First-principles data

TaV2Ni6Cd3 (#65) was studied in PET-OMat-S (machine-learned potential), where its volume equals 14.0 Å³/atom.
Within PET-OMat-S (machine-learned potential), ordered Sr1.5Ca1.5Zn (#10) (remark: without LO-TO splitting) is found to have a highest zone-center phonon of 157 cm-1.
VSn2PtS8 (P2/m) was studied in HSE06 hybrid DFT (remark: doubtful: the run may have ended in a false, metastable or unconverged electronic or spin state), where its largest spin moment on one atom equals 1.636 μB.
YbBiO2 (#166) was studied in MACE-MPA-0 (machine-learned potential), where its bulk modulus equals 93 GPa.
Within r2SCAN meta-GGA, Zr3Pd2Ni2Bi2As2 (#6) is found to have a formation energy of -0.65 eV/atom.
Within r2SCAN meta-GGA, ErNiGa5 (#123) is found to have a formation energy of -0.44 eV/atom.
Fe3B (I-42m) (-1.5% biaxial strain in the (001) plane) was studied in PBEsol+DMFT, where its calculated band gap equals 0.00 eV.
Within DFT (PBEsol), TaW2Ru (Fm-3m) is found to have a formation energy of 0.11 eV/atom.
ScGaNb2O8 (#2) (biaxial ε_∥ = +4.5%, (010) plane) was studied in DFT (PBEsol), where its electron effective mass equals 2.72 m_e.
Within HSE06 hybrid DFT, MgMnRh2 (#225) (in the MgTaRh2 lattice) is found to have a magnetic moment of 1.19 μB/atom.
Within MS0, LaPd2Al2 (#129) is found to have a density of states within about 0.2 eV of the Fermi level of 0.692 states/eV per atom.
Ag2CdSnSe4 (I-4) was studied in DFT (PBEsol), where its volume equals 27.2 Å³/atom.